{"formula": "Hg₄STe₂Se", "sg": "Pmm2, no. 25", "xc": "MACE-MPA-0 (machine-learned potential)", "bulk modulus K [GPa]": 38}